crystal & system & theory & remark & Mg-O bond length (min) [Å] & length of the longest magnesium–oxygen bond [Å] & bond length between surface Mg and adsorbate F [Å] \\
\hline
bare MgO(100) surface & surface Mg atom (bonded to 3 O, and to F of the adsorbate; 0.6 Å above the adsorbate-free surface's top heavy atom) beside reacted F2 (split into 2 × F (on Mg)), areal coverage of 0.71 per square nanometer & r2SCAN+rVV10 & other products may be lower & 2.00 & 2.13 & 2.01 \\